According to r2SCAN+D4, In2GaAlO6 [R3] (+1% biaxial strain in the (0001) plane) has a calculated band-gap energy of 2.76 eV. At the r2SCAN0 level, Ge4ScBi3Te10 [Pm] (remark: doubtful) shows a calculated band-gap energy of 1.76 eV. At the HSE06@PBE level, BaGaBO3F2 [P63/m] shows a calculated band-gap energy of 7.19 eV. At the HSE06+D3(BJ)-ATM+SOC level, CdMgSSe [Pmm2] shows a calculated band-gap energy of 2.56 eV. At the GGA-PBE level, Nb₂O₅ [Cmmm] shows a calculated band-gap energy of 1.55 eV. In the lab, Nb2O5 (U3O8 type) shows a band gap of 3.3 eV. According to GGA-PBE, a sheet of VSnSSe3 has a calculated band-gap energy of 0.00 eV. At the GGA-PBEsol level, SrHfCu₁₀ [P6/mmm] ((10-10) biaxial strain, ε = -0.75%) shows a calculated band-gap energy of 0.00 eV. At the GGA-PBE level, anti-Ruddlesden-Popper Ca₄Sb₂O ((001) biaxial strain, ε = +1.6%) shows a calculated band-gap energy of 0.80 eV. At the GLLB-SC level, ScGaAl2N4 [P-42m] (at 10 GPa) shows a calculated band-gap energy of 5.33 eV. According to rVV10, TiWTe₈ [P422] has a calculated band-gap energy of 0.00 eV. According to GGA-PBEsol, 2H-SiGe has a calculated band-gap energy of 0.32 eV. In experiments on Si0.5Ge0.5 (alloy, amorphous), the optical gap is 1.45 eV (film, hydrogenated a-Si,Ge:H, about 50 at.% Ge, glow discharge, Tauc plot). According to HSE, ceria (CeO2) [Fm-3m] (+2% uniaxial strain along [110]) has a calculated band-gap energy of 3.39 eV. Experiment gives unstrained CeO2 (cubic, Fm-3m) a band gap of 3.2 eV. According to HSE, La₃AgSiS₇ [P6₃] ([0001] axis strained uniaxially by -1.5%) has a calculated band-gap energy of 2.80 eV. According to GLLB-SC, PbGeSiN4 [Pm] has a calculated band-gap energy of 1.39 eV. According to HSE06@PBE, AsNbO4 [Pna21] (+0.8% uniaxial strain along [001]) has a calculated band-gap energy of 4.45 eV. According to HSE, HfSiO₄ [Pmma] has a calculated band-gap energy of 5.79 eV. As measured, HfSiO4 (amorphous) has a band gap of 6.0 eV.